RhIn2 (Fm-3m) | r²SCAN | DOS within ~0.2 eV of EF 0.492 states/eV per atom | ⟨vF⟩ 8.926 10⁵ m/s